- single adsorbed Ir atom on Ir(111) surface-alloyed with Cr to 25% of the top layer: DFT-PBEsol (remark: the added element's arrangement is assumed) distance to the nearest Cr atom (at its lowest site) 2.19 Å, height above the clean surface's outermost atom (at its lowest site) 1.61 Å, Bader charge (at its lowest site) -0.25 e, magnitude of its Hirshfeld spin moment (at its lowest site) 0.19 μB